MACE-MPA-0 (machine-learned potential) run on Co5Pd3Si8 (Cm), +1% strain applied along the [100] axis finished: elastic strain energy = 0.379 meV atom⁻¹, uniaxial stress σ (positive in tension) = 0.986 GPa
EAM (force field) run on TaWMo (Fmm2), +3% uniaxial strain along [100], other dimensions held finished: elastic strain energy = 16.63 meV atom⁻¹, uniaxial stress σ (positive in tension) = 10.35 GPa
LDA run on ordered Sn0.25Ge0.75S0.25Se0.75 (Pm), +1.2% strain applied along the [010] axis finished: elastic strain energy = 0.627 meV atom⁻¹, uniaxial stress σ (positive in tension) = 0.825 GPa
PBE+D3(BJ) run on trigonal elemental selenium (P3221), (11-20) in-plane biaxial strain of +2.4% finished: elastic strain energy = 6.186 meV atom⁻¹, direction-averaged in-plane stress σip (positive for tension) = 1.689 GPa
LDA run on MoS2 (moly disulfide), sheet, uniaxially strained by +0.5% along a shortest lattice vector finished: elastic strain energy = 0.312 meV atom⁻¹, 2D uniaxial stress σ (positive in tension) = 0.695 N/m
rigid-ion Morse (force field) run on Ba2O9SrTi3 (Amm2), (001) in-plane biaxial strain of -0.8% (remark: doubtful) finished: elastic strain energy = 1.769 meV atom⁻¹, direction-averaged in-plane stress σip (positive for tension) = -2.861 GPa
r²SCAN run on NiO (nickelous oxide) (P42/mmc), +1% strain applied along the [100] axis finished: elastic strain energy = 0.810 meV atom⁻¹, uniaxial stress σ (positive in tension) = 2.696 GPa
PBE run on Ge2Sn (P3m1), -2.25% biaxial strain in the (0001) plane (remark: doubtful) finished: elastic strain energy = 10.18 meV atom⁻¹